Computed values

Compound & Symmetry & System & Method & Remark & Result \\
\hline
monoclinic Ti$_2$CuAl$_3$ & Cm, no. 8 & $\mathrm{Zn_{Al}}$ (next to 4 Al, 2 Cu and 6 Ti), x_Zn = 16.7% & DFT (PBE) & - & density of states within about 0.4 eV of the Fermi level 0.783 states/eV per atom \\
tetragonal TiHfCN & P4mm, no. 99 & $\mathrm{O_{N}}$ (next to 1 Hf and 5 Ti), substitution level 1/8 & r2SCAN meta-GGA & - & density of states within about 0.4 eV of the Fermi level 0.249 states/eV per atom \\
tetragonal RuO$_2$ & I4$_1$/amd, no. 141 & $\mathrm{Sb_{Ru}}$, x_Sb = 25% & DFT (PBEsol) & - & density of states within about 0.4 eV of the Fermi level 0.591 states/eV per atom \\
covellite CuS & P63/mmc & - & DFT (PBE) & - & density of states within about 0.4 eV of the Fermi level 0.332 states/eV per atom \\
orthorhombic PtNiSi$_2$ & Pmn2$_1$, no. 31 & $\mathrm{Pd_{Ni}}$, substitution level 1/8 & DFT (PBE) & - & density of states within about 0.4 eV of the Fermi level 0.298 states/eV per atom \\
tetragonal WSi$_2$ & I4/mmm, no. 139 & neutral $\mathrm{Si_{W}}$, 27-atom supercell & DFT (PBE) & - & density of states within about 0.4 eV of the Fermi level 0.231 states/eV per atom \\
hexagonal WN & P$\bar{6}$m2, no. 187 & $\mathrm{Sb_{W}}$, x_Sb = 25% & r2SCAN meta-GGA & - & density of states within about 0.4 eV of the Fermi level 0.341 states/eV per atom \\
PtPd5Si3 & Amm2 & neutral Pt-on-Si antisite (next to 7 Pd and 2 Pt), 36-atom cell & r2SCAN meta-GGA & - & density of states within about 0.4 eV of the Fermi level 0.337 states/eV per atom \\
Ti2ZrSe4Te2 & C2/m & - & r2SCAN meta-GGA & - & density of states within about 0.4 eV of the Fermi level 0.278 states/eV per atom \\
HfZr4 & P-6m2 & - & DFT (PBEsol) & - & density of states within about 0.4 eV of the Fermi level 1.117 states/eV per atom \\
cubic Si$_4$C$_3$Ge & P$\bar{4}$3m, no. 215 & - & DFT (PBEsol) & doubtful & density of states within about 0.4 eV of the Fermi level 0.122 states/eV per atom \\
monoclinic TiNb$_2$TaC$_4$ & P2/m, no. 10 & neutral $\mathrm{Nb_{Ti}}$, 32-atom supercell & DFT (PBE) & - & density of states within about 0.4 eV of the Fermi level 0.343 states/eV per atom \\
1T-TiSe2 & P-3m1 & - & PBE+D3(BJ) & - & density of states within about 0.4 eV of the Fermi level 0.320 states/eV per atom \\
hexagonal NbWSe$_4$ & P$\bar{6}$m2, no. 187 & at a (0001) biaxial strain of -2.4% & DFT (PBE) & - & density of states within about 0.4 eV of the Fermi level 0.418 states/eV per atom \\
tetragonal YRh$_2$Si$_2$ & I4/mmm, no. 139 & - & rSCAN & - & density of states within about 0.4 eV of the Fermi level 0.408 states/eV per atom \\
NbSiC2 & P3m1 & Zr substituting for Nb (site 1 of 2), 1 in 8 & r2SCAN meta-GGA & - & density of states within about 0.4 eV of the Fermi level 0.297 states/eV per atom \\
CrMnSb2 & Pnnm & V substituting for Mn, 1 in 8 & r2SCAN meta-GGA & - & density of states within about 0.4 eV of the Fermi level 0.371 states/eV per atom; spin polarisation near the Fermi level 48.48 %; net spin moment of the cell 54.07 μB; largest spin moment on one atom 3.912 μB \\
monoclinic MgCdZnCuO$_4$ & Pm, no. 6 & - & DFT (PBEsol) & - & density of states within about 0.4 eV of the Fermi level 0.346 states/eV per atom; spin polarisation near the Fermi level -61.28 %; largest spin moment on one atom 0.567 μB; energy of mixing from MgCdZn2O4 and MgCdCu2O4 in the Pm structure 17.59 meV/atom \\
cubic PtCuNi & F$\bar{4}$3m, no. 216 & - & DFT (PBEsol) & doubtful & density of states within about 0.4 eV of the Fermi level 1.301 states/eV per atom; spin polarisation near the Fermi level -51.45 % \\
hexagonal Pd$_3$Zn & P6$_3$/mmc, no. 194 & - & DFT (PBE) & doubtful & density of states within about 0.4 eV of the Fermi level 0.863 states/eV per atom \\
rock-salt GeTe & Fm-3m & - & r2SCAN meta-GGA & - & density of states within about 0.4 eV of the Fermi level 0.155 states/eV per atom \\
hexagonal ScCu$_2$N$_2$Cl & P$\bar{6}$m2, no. 187 & neutral $\mathrm{V_{Cl}}$, 24-atom supercell & DFT (PBEsol) & - & density of states within about 0.4 eV of the Fermi level 0.763 states/eV per atom \\
rhombohedral In$_5$As$_2$Sb$_3$ & R3m, no. 160 & $\mathrm{Mg_{In}}$ (site 2 of 5), x_Mg = 6.67% & DFT (PBEsol) & doubtful & density of states within about 0.4 eV of the Fermi level 0.141 states/eV per atom \\
trigonal TiPtSe$_2$Te$_2$ & P3m1, no. 156 & - & DFT (PBE) & - & density of states within about 0.4 eV of the Fermi level 0.412 states/eV per atom \\